DFT results

When Zr6AgIn (Pm-3) is calculated with SevenNet-l3i5 (machine-learned potential), the formation energy is -0.1 eV/atom.

When AgCuAlGaTe4 (I-4) is calculated with SCAN, the formation energy is -0.3 eV/atom.

When Pd2GeSi (Pmc21) is calculated with PBEsol, the formation energy is -0.6 eV/atom.

When FeB2 (Pmmn) is calculated with PBEsol, the formation energy is -0.3 eV/atom.

We ran r2SCAN+SOC on ordered TiNbSe0.5S0.5 (Imma) (remark: doubtful: it includes the strain energy of another functional's geometry) and found that its formation energy is -0.9 eV/atom.

When Mg2PN3 (Cmc21) is calculated with r2SCAN, the formation energy is -1.1 eV/atom.

When Na2In3Br5 (C2/m) is calculated with r2SCAN+SOC, the formation energy is -1.2 eV/atom.

When Cd2SeO (Cm) is calculated with PBEsol, the formation energy is -0.7 eV/atom.

When BeTe (P4_2/mnm) is calculated with PBEsol+D3(BJ) (remark: doubtful: it includes the strain energy of another functional's geometry), the formation energy is -0.2 eV/atom.

When PoTe3Se8 (P2/m) is calculated with PET-MAD-S 1.6+D3(BJ) (machine-learned potential), the formation energy is -0.1 eV/atom.

When Li5PS (P4/mmm) is calculated with PET-MAD-S 1.6+D3(BJ) (machine-learned potential), the formation energy is -1.1 eV/atom.

We ran HSE06 on BaSrMgIn (F-43m) (remark: doubtful: it includes the strain energy of another functional's geometry) and found that its formation energy is -0.3 eV/atom.

We ran PET-OMAD-S (machine-learned potential) on MgCuP (P6_3mc) (remark: doubtful: it relaxed to a cell whose proportions differ from the given one's by over 8%) and found that its formation energy is -0.4 eV/atom.

When Ta4WRu3 (P4/mmm) is calculated with mBEEF, the formation energy is -0.3 eV/atom.

When Hf4RhGa (P4/mmm) is calculated with TPSS, the formation energy is -0.5 eV/atom.

When C2Cl4S2 (P2_1/c) is calculated with r2SCAN+D3(BJ), the formation energy is -0.1 eV/atom.

We ran MS-PBEl on Al4NP2Sb (P3m1) and found that its formation energy is -0.4 eV/atom.

We ran RPA@r2SCAN on ordered Ge0.5Si0.5O2 (Cmmm) and found that its formation energy is -2.4 eV/atom.

We ran r2SCAN on CaLa2Cd3 (P4/mmm) and found that its formation energy is -0.4 eV/atom.

When Sc6TaVO2 (Fm-3m) is calculated with LDA, the formation energy is -1.2 eV/atom.

When Ga5AlSb6 (P31m) is calculated with r2SCAN-L (remark: doubtful: it includes the strain energy of another functional's geometry), the formation energy is -0.2 eV/atom.

We ran LDA on ordered AuAlS0.5Se1.5 (C2) (remark: doubtful: it relaxed to a cell whose proportions differ from the given one's by over 8%) and found that its formation energy is -0.5 eV/atom.

When hexagonal perovskite Ba5Nb4O15 is calculated with r2SCAN+D3(BJ), the formation energy is -3.2 eV/atom.

When Al2At3 (I4_1/amd) is calculated with PBEsol (remark: doubtful), the formation energy is 0.0 eV/atom.

When TiPt6Si4 (P-6m2) is calculated with PET-OMat-S (machine-learned potential), the formation energy is -0.7 eV/atom.

When TiNbMoSi (P4mm) is calculated with r2SCAN, the formation energy is -0.4 eV/atom.

We ran HSE06 on CdCu2Zn2Se5 (R3m) and found that its formation energy is -0.5 eV/atom.

We ran PBEsol+D3(BJ)-ATM on Cs4TeSe (P4/mmm) and found that its formation energy is -1.1 eV/atom.

When LiAg2NbSe2S2 (P2) is calculated with optB88-vdW, the formation energy is -0.7 eV/atom.

We ran r2SCAN+rVV10 on SnWS2Se2 (P-6m2) and found that its formation energy is -0.4 eV/atom.

We ran PET-MAD-S 1.6 (machine-learned potential) on CaMg2Ag2 (I4/mmm) and found that its formation energy is -0.2 eV/atom.

We ran AM05 on CsVCl6 (F-43m) and found that its formation energy is -1.3 eV/atom.